DFT results

Task: estimate the r²SCAN result for the Mg interstitial in L12 hafnium trialuminide.
Answer: volume that one added Mg atom takes up 23.4 Å³ and change of the cell's net moment with one Mg atom added 0.00 μB